Calculated properties

Compound	Symmetry	Functional	Remark	Formation energy [eV per atom]
PdPbF6	R-3m	MS0	-	-1.79
In2SSeTe	P21/m, No. 11	DFT (LDA)	doubtful: it includes the strain energy of another functional's geometry	-0.42
Cu5In	C2/m, No. 12	hybrid DFT (HSE06)	-	-0.02
HgAlSBr	P3m1	vdW-DF3-opt2	-	-0.93